Computed values

Crystal, Symmetry, Functional, Remark, Enthalpy of mixing ΔH_mix from the Fmm2 end members WGeSi and MoGeSi [meV/atom]
MoW2Ge3Si3, Amm2, N12, doubtful: it includes the strain energy of another functional's geometry, -2.014